Calculated properties

crystal & space group & functional & formation energy [eV/atom] \\
\hline
TmHf₃B₈ & P6/mmm & DFT (r2SCAN) & -1.01 \\